At the DFT-LDA level, Mg4TeSeCl4 (space group C2/m) shows an atomic volume of 22 Å³/atom.